Computed values

A freestanding sheet of 12H-cadmium iodide [P-3m1] (3 layers) was studied in N12, where its electron affinity (EA) equals 3.72 eV.
A (110) slab of cubic Rh2NiAl [Fm-3m] (8.3 Å film) was studied in PBEsol, where its electron work function equals 5.01 eV.
Nb substituting for Ta in Ba2AlTaO6 [Fm-3m] (1 in 4) was studied in DSH, where its calculated largest gap near E_F equals 5.984 eV and its calculated highest occupied to lowest unoccupied eigenvalue gap equals 5.984 eV.
YPtNi [P-62m] was studied in PBEsol, where its c33 equals 206.3 GPa, its c44 equals 55.34 GPa, its Voigt-Reuss-Hill Poisson ratio ν_VRH equals 0.344, its isotropic aggregate V_P equals 4.363 km s⁻¹, its shear sound speed (polycrystalline) equals 2.127 km s⁻¹ and its Debye temperature (elastic) equals 276.5 K.
Within PBEsol, a (110) film of Ni4Zn (about 12 Å thick ({210} on the underlying cubic axes)) is found to have a lattice parameter along the a axis of 3.510 Å, a b of 7.832 Å, an average nearest-neighbor distance of 2.411 Å and a separation of the outermost nuclei along the surface normal of 10.70 Å.
Within PBEsol, trigonal InSiCN [P3m1] is found to have a bulk modulus K of 172 GPa.
A (10-10) slab of hexagonal Y3AuAl3Si2 [P-62m] (6.0 Å film) was studied in r²SCAN, where its E_surf equals 1.17 J m⁻².
Within EAM (force field), a (100) slab of monoclinic Fe3Pt4Ni2 [C2/m] (15.7 Å film) is found to have an E_surf of 2.60 J m⁻².
Li substituting for Ag in AgAlS2 [P3m1] (1 in 9) was studied in SevenNet-0 (machine-learned potential), where its substitution energy equals -1.96 eV.
monoclinic Si3CO8 [C2] was studied in PBEsol, where its V/N equals 14.1 Å3/atom.
The (100) surface of Pb4SSe3 [P21/m] (8.6 Å film) was studied in PBEsol, where its valence band maximum below the vacuum level equals 4.62 eV.
Within PET-MAD-S 1.6 (machine-learned potential), monoclinic Pd7Pb8 [P2/m] is found to have a Debye temperature (elastic) of 166.7 K.
Within sX-LDA, a neutral V_Ta center in orthorhombic TaMo2Si6 [C222] (36-atom cell) is found to have a D(E) averaged from about 0.4 eV below to about 0.4 eV above E_F of 0.271 states/eV per atom.
Within rev-vdW-DF2, a neutral V_Fe center in rhombohedral Mg2FeCo3 [R-3m] (24-atom cell) is found to have a D(E) averaged from about 0.4 eV below to about 0.4 eV above E_F of 1.106 states/eV per atom, a spin polarization around the Fermi energy of -51.02 %, a net μ_spin per cell of 22.83 μ_B and a largest local spin magnetic moment μ_spin of 2.392 μ_B.
A neutral V_Se center (site 1 of 2) in a sheet of Mo2SSe2Te (36-atom cell) was studied in HISS (remark: doubtful), where its electron affinity (EA) equals 3.78 eV.
Within r²SCAN+rVV10, a Fe_Mo center in orthorhombic NbMoCo6 [Pmm2] (1 in 4) is found to have a D(E) averaged from about 0.4 eV below to about 0.4 eV above E_F of 0.839 states/eV per atom, a spin polarization around the Fermi energy of -40.43 %, a net μ_spin per cell of 30.19 μ_B and a largest local spin magnetic moment μ_spin of 3.059 μ_B.